Calculated properties

an O vacancy with added H near the interface of amorphous HfO2 on monolayer MoS2, 1.1 Å into the amorphous HfO2 from interface 1 | TASK (remark: one site in one model; one charge is only metastable; the passivant doesn't stay bonded at the defect; includes a wider rearrangement of the stack; a broken-symmetry spin state; the same calculation in HSE06 missed its lab check) | thermodynamic charge transition level ε(+1/0) relative to the valence band maximum of monolayer MoS2 2.89 eV